Computed values

single Co adatom on the Mo(110) surface alloy with 25 at.% Ge in the outermost layer
functional: r2SCAN+rVV10
remark: the added element's arrangement is assumed
shortest distance to an Mo atom at the transition state of the lowest-barrier hop: 2.31 angstrom
transition-state height above the clean surface's topmost atom, for the lowest-barrier hop: 1.63 angstrom
Bader charge at the saddle point of the lowest-barrier hop: -0.07 e
absolute Hirshfeld spin moment of the adatom at the saddle point of the easiest hop: 2.00 μ_B